Simulation summary

the gas-phase dissociative ionization e⁻ + WF2(NH2) → WF2 + NH2⁺ + 2 e⁻ by CCSD(T)//ωB97X-D3(BJ) (remark: not checked against measurements; a ground state's spin is unsure) -> reaction threshold energy from thermochemistry at 0 K 14.92 eV
Σ57(558)[1-10] STGB in bcc Ta by r2SCAN meta-GGA (remark: may depend on the cell's size) -> largest interstitial void radius, measured to the nearest nucleus 2.07 Å